At the harmonic transition-state theory on rev-vdW-DF2 level, splitting of Ir(CH₂CHCH₂)(CO)* into Ir(CH₂CHCH₂)* + CO* on the mixed aluminum/iridium-terminated IrAl(110) surface (remark: this method missed its lab check on barriers) shows a log10 kf(200 °C) in s⁻¹ of 6.0, a log10 kf(300 °C) in s⁻¹ of 7.1, a log10 kf(400 °C) in s⁻¹ of 7.9 and a log10 of the backward rate constant in site⁻¹ s⁻¹ at 300 °C and unit coverages of 7.1.
At the r²SCAN+rVV10 level, Mg-doped polar orthorhombic ZrO₂ (Pca2₁) with Mg on 3.12% of cation sites and charge-compensating vacancies on 1.56% of O sites (in-plane cell vectors of the polar phase's (001) plane scaled by +3% biaxial strain, own orientation of lowest energy, one special quasi-random Zr₃₁MgO₆₃ cell) (remark: not checked against measurements) shows an energy relative to the polar o-phase (Pca2_1) film of -22.7 meV per formula unit.
According to harmonic transition-state theory on RPBE//rev-vdW-DF2, the reaction CH3CH(CH3)NCH* → CH3CH(CH3)NC* + H* on Ni(111) has a log10 kf(200 °C) in s⁻¹ of 8.1, a log10 kf(300 °C) in s⁻¹ of 9.1, a log10 kf(400 °C) in s⁻¹ of 9.8 and a log10 of the backward rate constant in site⁻¹ s⁻¹ at 300 °C and unit coverages of 3.4.
According to rev-vdW-DF2, the reaction Ru(PF3)* → Ru* + PF3* on Ru/Si-terminated CsCl-type RuSi(110) (remark: this method missed its lab check; the saddle has no imaginary mode on a rigid slab; the surface itself rearranges; an earlier saddle may be higher) has an Ea from the adsorbed reactant of 1.00 eV.
According to transition-state theory on rev-vdW-DF2//r²SCAN+rVV10, hexanethiol adsorbed on clean (110) facet of Mo (1.12 nm² supercell) (remark: this method missed its lab check on desorption) has an Arrhenius activation energy for molecular desorption (250 °C) of 1.98 eV, a log10(k_des/s⁻¹) for molecular desorption at 150 °C of -5.1, a log10(k_des/s⁻¹) for molecular desorption at 250 °C of -0.5, a log10(k_des/s⁻¹) for molecular desorption at 350 °C of 2.5 and a log10(k_des/s⁻¹) for molecular desorption at 450 °C of 4.7.
At the HSE06 level, a nearest-neighbor Oᵢ–Hᵢ pair in α-quartz silica [P3₂21, trigonal] (total magnetization (μB): 1 for q = 0, 0 for q = -1, metastable minimum for q = 0) (remark: one vibration describes it poorly; such values missed their lab check) shows a Huang–Rhys factor in charge state 0, starting from the geometry of charge state -1 of 37, an accepting-mode phonon energy ħΩ for charge state 0, along the 0/-1 configuration coordinate of 37 meV, a Huang–Rhys factor in charge state -1, starting from the geometry of charge state 0 of 55, an accepting-mode phonon energy ħΩ for charge state -1, along the 0/-1 configuration coordinate of 40 meV and a full width at half maximum of the emission band at 0 K for electron capture at charge 0 of 0.52 eV.
According to ωB97M-V//ωB97X-D3(BJ), the dissociation of Hf(NH₂)⁺ into Hf⁺ and NH₂ in the gas phase (remark: not checked against measurements; spin-contaminated; an atom's spin-orbit lowering may be too small) has a dissociation energy at 0 K of 4.61 eV.
At the r²SCAN + T-matrix and Boltzmann transport level, the point defect Au_Al in α-alumina [R3̄c, rhombohedral] (charge state -2, off-center Au, free-carrier scattering neglected, defect concentration 1×10²⁰ cm⁻³, directionally averaged) (remark: this method missed its lab check on dopants that give free carriers; the defect's scattering is probably a little low) shows a LTC at 300 K with the defect modelled solely by changes in interatomic force constants of 28.9 W/mK.
According to rev-vdW-DF2, Rh(C2H4)2Cp adsorbed on Rh(211) (remark: this method missed its lab check on binding energies; some starts fell apart, so it may be short-lived) has a Gibbs free energy change on adsorption (harmonic) at 200 °C and 10 Pa of -1.57 eV, a Gibbs free energy change on adsorption (harmonic) at 300 °C and 10 Pa of -1.26 eV and a Gibbs free energy change on adsorption (harmonic) at 400 °C and 10 Pa of -0.96 eV.
According to transition-state theory on r²SCAN+rVV10, the reaction [C2H6N]* + Ru(dmbd)(CO)3 → [C2H6N]Ru(dmbd)(CO)2* + CO (Ru(dmbd)(CO)3 = tricarbonyl(2,3-dimethylbutadiene)ruthenium) at a full inhibitor layer of bis(dimethylamino)dimethylsilane (bound by SiMe2(NMe2)2 → SiC4H12N* + C2H6N*; 1.1 per nm²), less one molecule per cell, on bare TiN(100) (1.78 nm² cell, gas at 10 Pa) (remark: not checked against measurements; a lower path may exist; from a constrained structure, not a true saddle; with estimated vibrations) has an Arrhenius activation energy referenced to the adsorbed state at 250 °C of 3.16 eV, a log10 of the attempt frequency for reaction from the adsorbed state in s⁻¹ at 250 °C of 13.1, a log10 of the rate constant from the adsorbed state in s⁻¹ at 250 °C of -17.4, a log10 of the backward rate constant (s⁻¹) at 250 °C of 4.4 and a log10 of the reactive sticking coefficient at 250 °C of -21.3.
At the HSE06 level, the point defect Sn_Si in diamond cubic silicon [Fd3̄m, cubic] (energetically preferred configuration in each charge state) shows a relaxation volume in charge state 0 of 11.6 Å³, a formation energy sensitivity to equibiaxial tensile strain in the (001) plane for the defect with charge 0, ∂E_form/∂ε of -89 meV/% and a strain coefficient of the formation energy for uniaxial stress along [110], tension positive, charge state q = 0 of -42 meV/%.
According to HSE06 on r²SCAN geometries, an In atom (neighbours O at 2.11, 2.12, 2.16, 2.22 and 2.29 Å; nearest metal In at 3.28 Å; 5.09 Å from the defect) at an O vacancy (charge +1; the missing O was bonded to 2 In and 1 Ga; nearest metals Ga at 1.9 Å, In at 2.7 Å, Ga at 3.0 Å, Ga at 3.2 Å and In at 3.2 Å) in amorphous In-Ga-O with In:Ga = 1:2 (remark: not checked against measurements; a learned potential made the glass; it may ionize in a larger cell; this method's Ga and In couplings were 30 to 70% too small in two measured radicals; the isotropic part lacks core polarization; this form is never the stable one in HSE06) has an isotropic hyperfine constant A_iso of ¹¹⁵In of 177 MHz, a smallest-magnitude eigenvalue of the In-115 hyperfine matrix of 176 MHz, a ¹¹⁵In A-tensor principal value (middle by absolute value) of 176 MHz and a principal ¹¹⁵In hyperfine coupling constant of greatest magnitude of 179 MHz.
At the r²SCAN+rVV10 level, an isolated slab with 6 metal-atom layers built from bulk P21/c HfO₂ in the (010) orientation (1 × (O → NH) per face per cell, cell area 26 Å²) (remark: not checked against measurements) shows a cation layer 1–2 spacing (surface layer = 1, avg. of both sides) of 2.367 angstrom, a cation layer 2–3 spacing (surface layer = 1, avg. of both sides) of 2.638 angstrom and a cation layer 3–4 spacing (surface layer = 1, avg. of both sides) of 2.573 angstrom.
At the ωB97M-V/SMD//B3LYP-D4 with no outer waters level, Ni(C₂H₃O₂)(H₂O)₅⁺ (aq) (octahedral, triplet, ligand bound by 1 carboxyl O; ligand, in any protonation state: acetate) shows an orbital energy of the HOMO of -10.200 eV, an E(LUMO) (may correspond to a diffuse state) of 0.502 eV, a ΔG_solv (implicit solvent) of -318.7 kJ mol⁻¹ and an electric dipole moment μ (centre-of-mass origin) of 8.25 D.
According to r²SCAN on HSE06 geometries, a nearest-neighbor P_Si–P_Si pair in beta-silicon nitride [P6₃/m, hexagonal] (charge +1, spin 1/2, about C1 symmetry, nucleus: Si with 4 N at 1.72 to 1.75 Å, 5.99 Å from the atom with the most spin) (remark: this charge is never the stable one) has a Voronoi spin population of the atom of 0.009 electrons.
At the ωB97M-V/SMD//B3LYP-D4 level, the aqueous Si(OH)₃-OPO(OH)₂ + HF reaction (Si–O cleavage, cluster model of phosphosilicate glass) (3 additional explicit H₂O, etchant at 1 mol L⁻¹, alternative pathway (associative) rather than the lowest found) (remark: this method missed its lab check) shows an overall free-energy barrier ΔG‡ (25 °C, largest climb from the reactants or any earlier minimum) of 40.1 kJ mol⁻¹.
According to r²SCAN + Boltzmann transport, Nb₂AlC MAX phase [P6₃/mmc, hexagonal] (remark: this method missed its lab check) has an electron-phonon resistivity at 295 K along [100] of 11.9 μΩ-cm, an electrical resistivity due to phonon scattering at 295 K, current along c of 58.5 μΩ-cm and a direction-averaged phonon-limited resistivity at 295 K of 16.2 μΩ-cm.
At the LAK on r²SCAN geometries level, an O atom (bonded to 1 In and 2 Ga; 3.10 Å from the defect) at an O vacancy holding two H (charge +2; as one H on metal and a hydroxyl; the missing O was bonded to 1 In, 1 Ga and 1 Zn; nearest metals Zn at 1.9 Å, Ga at 2.0 Å, In at 2.5 Å, Ga at 2.7 Å and Ga at 3.1 Å) in glassy InGaZnO₄ (remark: such values missed their lab check; a learned potential made the glass) shows a ¹⁷O NMR quadrupolar coupling parameter C_Q of 2.98 MHz.
According to rev-vdW-DF2//r²SCAN+rVV10, Si₀.₅Ge₀.₅(100)-(2×1), with one Cl on each dimer atom, after replacing 3.3 Cl per nm² by F (1.23 nm² surface cell) (remark: one random arrangement of the alloy; r2SCAN+rVV10 missed its lab check on level shifts) has a vacuum potential energy step change from the unmodified surface, relative to the deep-slab potential of 0.30 eV.
According to r²SCAN on r²SCAN+rVV10 geometries, an N atom (bonded to 2 C and Si, and to Ta of the surface; one of 2 alike) of intact adsorbed SiMe2(NMe2)2 on clean, distorted cubic TaN(100) surface (at a coverage of 0.65/nm²) (remark: the thin slab distorts; the surface is metastable, as it has a lower form; partly dissociated, with a bond stretched by over 18%) has a Bader charge on N in the ground state of -1.36 e.
At the LAK on r²SCAN geometries level, a Zn atom (bonded to 4 O at 1.93 to 2.06 Å) in amorphous 5:1:3 indium-gallium-zinc oxide (pristine, quenched model 4) (remark: such values missed their lab check; a learned potential made the glass) shows a ⁶⁷Zn quadrupolar coupling constant C_Q of -24.1 MHz.
At the DLPNO-CCSD(T)/CBS//B3LYP-D4 plus ωB97M-V/SMD solvation level, aqueous-phase Si–Cl bond breaking induced by the OH⁻ ion in SiH(SiH₃)₂–Cl (model cluster for halogen-etched silicon) (extra explicit H2O: 3, etchant: 1 mol/L, pathway: direct, no adduct) (remark: this method missed its lab check; the change with temperature is unreliable; rough, as its top isn't a saddle) shows a log10 of the Eyring rate constant per bond (s⁻¹) at 80 °C and 1 M etchant of 4.9.
At the r²SCAN + one-dimensional multiphonon theory with HSE06 coupling level, the point defect Mnᵢ in diamond-cubic germanium (spin-polarized, total moment 5 μB at charge state +2 and 4 μB at charge state +1) (remark: the carrier changes its orbital on the way; from an extrapolated curve; other routes probably dominate; such values missed their lab check badly, and real capture can be far faster) shows a direct MPE electron capture cross section at 300 K (initial charge +2) of 4.9e-17 cm².
According to r²SCAN, the point defect Hᵢ in wurtzite zinc oxide (charge +1, atom: Zn with 4 O at 1.91 to 2.26 Å and 3 Zn at 2.74 Å, 2.1 Å from the defect) has a ground-state Bader charge of Zn of 1.22 e and a Δq_Bader(Zn) relative to the pristine bulk of -0.05 e.